With HSE06, we obtain for a Si atom (bonded to 3 Si at 2.34 to 2.37 Å; 0.0 Å from the defect's centre; 0.3 Å into the Si from the interface) at a Si dangling bond (backed by three Si, a model of the Pb1 centre) (charge -1; 0.3 Å into the Si from the interface) in a stack of nitrided SiO2 on Si(001) (remark: one small model of the interface) a ground-state Si partial charge from intrinsic atomic orbitals of -0.37 e.
Calculations on a Si atom (bonded to 2 N at 1.79 to 1.82 Å and 2 C at 1.89 to 1.91 Å; 1.4 Å into the 4H-SiC from the interface at the C face (000-1) of 4H-SiC) in a stack of nitrided SiO<sub>2</sub> on the (0001) and (000-1) faces of 4H-SiC with HSE06 (remark: one small model of the interface) yield a ground-state Si partial charge from intrinsic atomic orbitals of 1.25 e.